Calculated properties

CdZnSe2 in R3m, Zn vacancy by hybrid DFT (HSE06) (remark: further charges may be stable) => transition level ε(2+/0) measured from the VBM 0.28 eV, transition level ε(2+/0) measured down from the CBM 1.44 eV, transition level ε(0/-) measured from the VBM 0.52 eV, transition level ε(0/-) measured down from the CBM 1.20 eV, transition level ε(-/2-) measured from the VBM 0.56 eV, transition level ε(-/2-) measured down from the CBM 1.17 eV
orthorhombic Ca5Ga2As6 in Pbam, orthorhombic, point defect Te_As, Wyckoff position 4h (0.16, 0.1, 0.5) by r2SCAN with HSE06 band edges => transition level ε(+/0) measured from the VBM 0.53 eV, transition level ε(+/0) measured down from the CBM 0.18 eV, transition level ε(0/-) measured from the VBM 0.56 eV, transition level ε(0/-) measured down from the CBM 0.14 eV
DyPS4 in I41/acd, Ca on Dy's site, site 8a at 0 0.25 0.38 by r2SCAN with HSE06 band edges (remark: further charges may be stable; 4f levels left out) => transition level ε(0/-) measured from the VBM 0.61 eV, transition level ε(0/-) measured down from the CBM 2.60 eV
tetragonal MgCdSn2As4 in I-4, tetragonal, point defect H_i by r2SCAN+rVV10 with HSE06 band edges => transition level ε(+/0) measured from the VBM 0.83 eV, transition level ε(+/0) measured down from the CBM 0.01 eV
monoclinic Pb5Zr4TiO15 in Cm, monoclinic, point defect N_O, Wyckoff position 2a (0.4, 0, 0.42) by r2SCAN with HSE06 band edges => transition level ε(3+/2+) measured from the VBM 1.17 eV, transition level ε(3+/2+) measured down from the CBM 2.82 eV, transition level ε(0/-) measured from the VBM 1.24 eV, transition level ε(0/-) measured down from the CBM 2.75 eV
diamond cubic Si, Au_Si-B_Si complex by hybrid DFT (HSE06) => transition level ε(+/0) measured from the VBM 0.26 eV, transition level ε(+/0) measured down from the CBM 0.88 eV, transition level ε(0/-) measured from the VBM 0.56 eV, transition level ε(0/-) measured down from the CBM 0.58 eV, transition level ε(-/2-) measured from the VBM 1.13 eV, transition level ε(-/2-) measured down from the CBM 0.01 eV
β-Ga2O3 in C2/m, Cl on O's site next to S on O's site by DFT (r2SCAN) (remark: Cl_O–S_O(+5) may not be converged) => transition level ε(5+/3+) measured from the VBM 0.03 eV
wurtzite GaN, point defect Li_Ga by hybrid DFT (HSE06) => transition level ε(-/2-) measured from the VBM 1.14 eV, transition level ε(-/2-) measured down from the CBM 2.06 eV